Formula, Case, Theory, Remark, Result
amorphous Ta2O5 surface with an OH density of 4.7 nm⁻², "reaction [C4H9O3P]H* + HfCl4 → [C4H9O3P]HfCl3* + HCl at a full inhibitor layer of butylphosphonic acid (bound by BuPO3H2 + OH* → PC4H10O3* + H2O; 4.7 per nm²), 1.27 nm² of surface per supercell", r²SCAN+rVV10, one patch of a glass that a learned potential made; the slab has a lower form, reacting H-Cl distance at the transition state 1.42 Å; reacting Hf-O distance at the transition state 2.14 Å; reacting O-H distance at the transition state 1.40 Å; reacting Hf-Cl distance at the transition state 2.76 Å
amorphous Si3N4 with 4.3 NH2 and 4.3 NH per nm², "reaction N-H* + HfCpCl3 → N-Hf(C5H5)Cl2* + HCl (HfCpCl3 = trichloro(cyclopentadienyl)hafnium) at a full inhibitor layer of acetic acid (bound by AcOH + NH2* → C2H3O2* + NH3; 4.3 per nm²), 1.16 nm² cell", r²SCAN+rVV10, one patch of a glass that a learned potential made; the slab has a lower form, reacting H-Cl distance at the transition state 1.38 Å; reacting Hf-N distance at the transition state 2.13 Å; reacting N-H distance at the transition state 1.68 Å; reacting Hf-Cl distance at the transition state 3.55 Å
"Cu2O(100) model of the Cu native oxide, with 5.6 bridging OH sites per nm²", "reaction O-H* + MoCl5 → O-MoCl4* + HCl at a full inhibitor layer of ethanol (bound by EtOH + OH* → C2H5O* + H2O; 5.6 per nm²), less one molecule per cell,, 1.43 nm² of surface per supercell", r²SCAN+rVV10, an unconfirmed saddle, reacting H-Cl distance at the transition state 1.32 Å; reacting Mo-O distance at the transition state 1.96 Å; reacting O-H distance at the transition state 1.84 Å; reacting Mo-Cl distance at the transition state 2.73 Å
amorphous SiO2 with 4.1 OH per nm², "reaction O-H* + HfCl4 → O-HfCl3* + HCl at a full inhibitor layer of (3-aminopropyl)triethoxysilane (bound by APTES + H* → SiC7H18NO2* + C2H6O; 1.4 per nm²), less one molecule per cell,, 1.45 nm² cell", r²SCAN+rVV10, one patch of a glass that a learned potential made; the slab has a lower form, reacting H-Cl distance at the transition state 1.36 Å; reacting Hf-O distance at the transition state 2.06 Å; reacting O-H distance at the transition state 1.61 Å; reacting Hf-Cl distance at the transition state 2.88 Å
amorphous Al2O3 with 7.2 OH per nm², "reaction O-H* + MoO2Cl2 → O-MoO2Cl* + HCl at a full inhibitor layer of benzenethiol (bound by PhSH + OH* → C6H5S* + H2O; 2.7 per nm²), less one molecule per cell,, 1.11 nm² cell", r²SCAN+rVV10, one patch of a glass that a learned potential made; the slab has a lower form, reacting H-Cl distance at the transition state 1.43 Å; reacting Mo-O distance at the transition state 1.96 Å; reacting O-H distance at the transition state 1.40 Å; reacting Mo-Cl distance at the transition state 2.87 Å